## ZrN in Fm-3m, dissolved Ni, rich limits set by the pure elements or spontaneous vacancies, ignoring other compounds
optB86b-vdW on r²SCAN geometries results
remark: the same calculation in r2SCAN missed its lab check
equilibrium activation energy of diffusion by Zr vacancies, from its most stable site (Zr-rich): 7.70 eV
equilibrium activation energy of diffusion by N vacancies, from its most stable site (Zr-rich): 3.02 eV
equilibrium activation energy of diffusion by Zr vacancies, from its most stable site (N-rich): 2.63 eV
equilibrium activation energy of diffusion by N vacancies, from its most stable site (N-rich): 9.23 eV

## ZrB2 in P6/mmm, dissolved Al, rich limits set by the pure elements or spontaneous vacancies, ignoring other compounds
RPBE on r²SCAN geometries results
remark: the same calculation in r2SCAN missed its lab check; may not be converged with the cell's size; this route is in doubt
equilibrium activation energy of diffusion by Zr vacancies, from its most stable site (Zr-rich): 11.33 eV
equilibrium activation energy of diffusion by Zr vacancies, from its most stable site (B-rich): 6.76 eV